Cd2ZnSe2S (space group Cmc21), Cd vacancy by r2SCAN+rVV10 with HSE06 band edges (remark: further charges may be stable) => emission FWHM at 300 K for electron capture in charge state -1 0.37 eV